We ran vdW-DF-C09 on LaZnGe [P6/mmm] and found that its density of states within about 0.2 eV of the Fermi level is 0.701 states/eV per atom.
We ran HSE06 on PtTe$_5$ [Cmmm] (at 1.5 GPa) and found that its density of states within about 0.2 eV of the Fermi level is 0.238 states/eV per atom.
When WRh [Pmma] is calculated with PBEsol, the lowest optical phonon at the zone centre (negative if imaginary) is 90.38 cm⁻¹.
When MnAlSn [Pnma] (-0.8% biaxial strain in the (001) plane) is calculated with r²SCAN, the lowest optical phonon at the zone centre (negative if imaginary) is 101.4 cm⁻¹.
When ZrIrZnIn [F$\bar{4}$3m] (+2% uniaxial strain along [110], other dimensions held) is calculated with AM05, the calculated band gap is 0.00 eV.
We ran r²SCAN on Na2LiTaS4 [P-42m] (+1% uniaxial strain along [100]) and found that its calculated band gap is 3.51 eV.
When ordered Ga$_{0.75}$Al$_{0.25}$P$_{0.75}$Sb$_{0.25}$ [R3m] is calculated with HSE06, the formation energy is -0.43 eV per atom.
We ran PBEsol+DMFT on TaNb2C2 [P4/mbm] and found that its largest lasting moment of a d shell in the paramagnet is 0.074 μB, its largest instantaneous moment of a d shell is 1.665 μB and its mass enhancement of the quasiparticles is 1.034.